Simulation summary

TASK gives BaGdFe4O7 [I-4] an average DOS within approximately ±0.4 eV of the Fermi level of 0.357 states/eV per atom, a spin polarisation in the vicinity of the Fermi level of -100 % and a max. atomic spin moment ms of 6.759 μ_B.

HISS gives VCo3 [P6_3/mmc, #194] (biaxial ε∥ = -1.5%, (0001) plane) (remark: doubtful: the average over energy may be far from the value at the Fermi level itself, and can even change the other way) an average DOS within approximately ±0.4 eV of the Fermi level of 0.279 states/eV per atom.

r2SCAN+rVV10 predicts that TiMo3S2Se6 [P3m1, #156] has an average DOS within approximately ±0.4 eV of the Fermi level of 0.129 states/eV per atom.

GGA-PBEsol predicts that Pt4NiAg [P4/mmm, #123] (ISPIN = 1) has an average DOS within approximately ±0.4 eV of the Fermi level of 1.279 states/eV per atom and an E − E(FM start) of 24.68 meV per Ni atom.